Computed values

Q: What does DFT-r2SCAN give for V2W2Mo3 in C2/m?
A: The number of 3d electrons per vanadium atom in filled states is 3.9, the occupied V 3d band centre relative to E_F is -1.72 eV, the number of 5d electrons per tungsten atom in filled states is 4.9, the occupied W 5d band centre relative to E_F is -2.59 eV, the number of 4d electrons per molybdenum atom in filled states is 5.2 and the occupied Mo 4d band centre relative to E_F is -2.72 eV.

Task: estimate the DFT-r2SCAN result for Au3 In5 La2 in Cmc2_1.
Answer: mean Bader charge on lanthanum atoms 1.50 e, mean Bader charge on gold atoms -1.30 e and mean Bader charge on indium atoms 0.18 e